{"compound": "TaNiGe", "space_group": "Pnma, #62", "method": "r2SCAN meta-GGA", "bulk modulus B [GPa]": 218}
{"compound": "CaAg4Al8(321)", "space_group": "I4/mmm, #139", "method": "r2SCAN meta-GGA", "specific surface energy [J/m2]": 0.95}
{"compound": "Li4IrO5", "space_group": "I4/m, #87", "method": "r2SCAN meta-GGA", "theoretical density [g/cm³]": 5.78, "decomposition energy (negative if stable) [meV atom⁻¹]": 54, "atomization energy per atom [eV/atom]": 4.40}
{"compound": "Gd3Si2O8Br", "space_group": "Ima2, #46", "method": "r2SCAN meta-GGA", "modulus of rigidity (G) [GPa]": 53, "Young's modulus [GPa]": 137}